Computed values

At the GGA-PBEsol level, orthorhombic CaCl2 (space group Pnnm) shows an electron effective mass m* of 0.89 m_0.
According to r²SCAN, Pb3CdTe2Se2 (space group Cm) (1/1 superlattice) (remark: doubtful) has an electron effective mass m* of 0.19 m_0.
At the LDA level, ScInGa2O6 (space group P-3m1) (1/1 superlattice) shows an electron effective mass m* of 0.31 m_0.
At the PBE+D3(BJ)+U level, HgZnSiS4 (space group I-4) shows an electron effective mass m* of 0.26 m_0.
According to LDA, MgZnSe2 (space group Pmc21) (1 + 1 superlattice) has an electron effective mass m* of 0.14 m_0.
At the LDA level, SiGeS4 (space group Pccm) (1 + 1 superlattice) shows an electron effective mass m* of 0.63 m_0.
At the GGA-PBE level, LiCuTa2O6 (space group R32) (1/1 superlattice) shows an electron effective mass m* of 0.63 m_0.
Measurements on BaTiO3 (P4mm) find an electron mass of 6.5 m_e. According to PBEsol+SOC, cubic perovskite barium metatitanate has an electron effective mass m* of 0.58 m_0.
According to GGA-PBEsol, NaInSe2 (space group I-42d) has an electron effective mass m* of 0.20 m_0.
According to LDA (VWN), Pb3CdSe2S2 (space group R3m) (2/2 superlattice) has an electron effective mass m* of 0.14 m_0.
According to optB88-vdW, KLaTi2O6 (space group Pmm2) (remark: doubtful) has an electron effective mass m* of 0.67 m_0.
According to LDA, CaCl2-type calcium dibromide has an electron effective mass m* of 0.73 m_0.
According to r²SCAN, ScInN2 (space group P3m1) (2/2 superlattice) has an electron effective mass m* of 0.22 m_0.
According to GGA-PBEsol, YNbO4 (yttrium orthoniobate) (space group P2/c) has an electron effective mass m* of 1.79 m_0.
According to GGA-PBEsol, Zn2SeS (space group P3m1) (2 + 2 superlattice) has an electron effective mass m* of 0.13 m_0.
According to GLLB-SC, Mg3Zn3S4Se2 (space group R3) (1/1 superlattice) has an electron effective mass m* of 0.20 m_0.